First-principles data

compound  space group  functional  shear modulus [GPa]  Young's modulus [GPa]
Y2Si3O9  P63/mcm  r²SCAN  42  114
monoclinic Nb<sub>24</sub>Cu<sub>5</sub>S<sub>40</sub>  Cm, monoclinic  r²SCAN  47  117
tetragonal WAg<sub>2</sub>Se<sub>4</sub>  I-42m, tetragonal  r2SCAN+rVV10  14  36
rutile TaO2  P42/mnm  r²SCAN  114  301
tetragonal Pt<sub>2</sub>TiMg  P4/mmm, tetragonal  r²SCAN  85  216
tetragonal AlMo<sub>3</sub>V<sub>4</sub>  P4/mmm, tetragonal  r²SCAN  70  189
cubic antiperovskite BiCa<sub>3</sub>N  -  r2SCAN+rVV10  53  124
tetragonal NbHfN<sub>2</sub>  P4/mmm, tetragonal  r2SCAN+rVV10  158  403
ZrGa  Cmcm  r²SCAN  79  194
triclinic RuTa<sub>8</sub>Ti<sub>7</sub>C<sub>16</sub>  P-1, triclinic  r²SCAN  217  523
tetragonal Ga<sub>2</sub>Ni<sub>4</sub>Ca  I4/mcm, tetragonal  r²SCAN  31  86
trigonal Au<sub>6</sub>Ca<sub>2</sub>Sb  P-3, trigonal  r²SCAN  15  43